At the HSE06 + one-dimensional multiphonon theory level, titanium replacing hafnium in o-HfO2 (Pca21) (M_tot = 0 μ_B at q = 0, M_tot = 1 μ_B at q = -1) (remark: depends on where the coupling is taken; such values missed their lab check badly, and real capture can be far faster) shows a direct multiphonon capture cross-section at 300 K (electron capture at charge 0) of 9.2e-18 cm², a direct multiphonon capture cross-section at 150 K (electron capture at charge 0) of 4.1e-18 cm², a direct multiphonon capture cross-section at 450 K (electron capture at charge 0) of 2.7e-17 cm², a direct multiphonon capture coefficient at 300 K (electron capture at charge 0) of 7.8e-11 cm³/s and an activation energy of the capture cross-section near 300 K (electron capture at charge 0) of 0.06 eV.
According to HISS + one-dimensional multiphonon theory with HSE06 coupling, sulfur replacing silicon in 4H-CSi (at the k site of Si, total magnetic moment 1 μ_B for q = -1 and 0 μ_B for q = -2) (remark: such values missed their lab check badly, and real capture can be far faster) has a direct multiphonon capture cross-section at 300 K (electron capture at charge -1) of 3.6e-17 cm².
According to HISS + one-dimensional multiphonon theory with HSE06 coupling, Rh on Ga's site in wurtzite GaN (P63mc) (net spin 1 μB at charge +1 and 2 μB at charge 0) (remark: from an extrapolated curve; such values missed their lab check badly, and real capture can be far faster) has a direct multiphonon capture cross-section at 300 K (hole capture at charge 0) of 1.1e-17 cm².